I₂Mn₁₀Pd₃₃Rh(001) (space group Amm2) (slab: large) was studied in r2SCAN meta-GGA, where its adsorption energy of H by r2SCAN equals -0.22 eV.
Within r2SCAN meta-GGA, B₄CrMg(112) (space group Immm) (slab: large) is found to have an adsorption energy of H by r2SCAN of -0.97 eV, an adsorption energy of N by r2SCAN of -0.83 eV and an adsorption energy of H less that of N by r2SCAN of -0.15 eV.
FeInPd₃(010) (space group Cmmm) (slab: large) was studied in r2SCAN meta-GGA, where its adsorption energy of H by r2SCAN equals 0.23 eV, its adsorption energy of O by r2SCAN equals 1.52 eV and its adsorption energy of H less that of O by r2SCAN equals -1.29 eV.
Within r2SCAN meta-GGA, HfSi (space group I4₁/amd) (slab: large) is found to have an adsorption energy of H by r2SCAN of -0.36 eV and an adsorption energy of N by r2SCAN of -1.32 eV.
Within r2SCAN meta-GGA, Ga₂Ni₅Zn₃ (space group C2/m) is found to have an adsorption energy of H by r2SCAN of -0.60 eV, an adsorption energy of CH3 by r2SCAN of 0.69 eV and an adsorption energy of H less that of CH3 by r2SCAN of -1.29 eV.
Within r2SCAN meta-GGA, N₃Pd₂Ti₄(0001) (space group P3̄m1) (slab: large) is found to have an adsorption energy of H by r2SCAN of -0.22 eV, an adsorption energy of OH by r2SCAN of 0.34 eV and an adsorption energy of H less that of OH by r2SCAN of -0.56 eV.
InNi₃Pt₆Sb₆Sn₂(112̄0) (space group P6̄2m) was studied in r2SCAN meta-GGA, where its adsorption energy of H by r2SCAN equals -0.50 eV, its adsorption energy of S by r2SCAN equals -0.39 eV and its adsorption energy of H less that of S by r2SCAN equals -0.11 eV.
AuPt₃(0001) (space group P3̄m1) (slab: large) was studied in r2SCAN meta-GGA, where its adsorption energy of H by r2SCAN equals -0.54 eV, its adsorption energy of S by r2SCAN equals -0.78 eV and its adsorption energy of H less that of S by r2SCAN equals 0.24 eV.
AlNi₄RuTe₂(001) (space group I4/mmm) (slab: large) was studied in r2SCAN meta-GGA, where its adsorption energy of H by r2SCAN equals 0.08 eV, its adsorption energy of OOH by r2SCAN equals 4.90 eV and its adsorption energy of H less that of OOH by r2SCAN equals -4.82 eV.
CoFe₂Sn(110) (space group Cmcm) (slab: large) was studied in r2SCAN meta-GGA, where its adsorption energy of H by r2SCAN equals -0.55 eV, its adsorption energy of S by r2SCAN equals -1.79 eV and its adsorption energy of H less that of S by r2SCAN equals 1.24 eV.
Within r2SCAN meta-GGA, Sn₂Zr(311) (space group Fddd) (slab: large) is found to have an adsorption energy of H by r2SCAN of -0.24 eV, an adsorption energy of N by r2SCAN of -1.08 eV and an adsorption energy of H less that of N by r2SCAN of 0.84 eV.
Mg₃N₈NiTi₄(011̄2) (space group R3̄m) (slab: large) was studied in r2SCAN meta-GGA, where its adsorption energy of H by r2SCAN equals -0.39 eV, its adsorption energy of OH by r2SCAN equals 0.25 eV and its adsorption energy of H less that of OH by r2SCAN equals -0.65 eV.
Cd₅Pd₂ (space group Ibam) (slab: large) was studied in r2SCAN meta-GGA (remark: +0.02 eV and −0.03 eV on other faces), where its adsorption energy of H by r2SCAN equals -0.26 eV.
Mo₃S₅Se₅Te₂Ti₃(001) (space group Cm) (slab: large) was studied in r2SCAN meta-GGA, where its adsorption energy of H by r2SCAN equals 0.32 eV, its adsorption energy of OOH by r2SCAN equals 5.07 eV and its adsorption energy of H less that of OOH by r2SCAN equals -4.75 eV.
Within r2SCAN meta-GGA, Mn₃N(112̄1) (space group P6₃22) is found to have an adsorption energy of H by r2SCAN of -0.74 eV, an adsorption energy of S by r2SCAN of -2.62 eV and an adsorption energy of H less that of S by r2SCAN of 1.88 eV.
The (001) surface of HfPt6Ag (space group P4/mmm) was studied in r2SCAN meta-GGA, where its adsorption energy of H by r2SCAN equals -0.60 eV, its adsorption energy of OH by r2SCAN equals 0.24 eV and its adsorption energy of H less that of OH by r2SCAN equals -0.84 eV.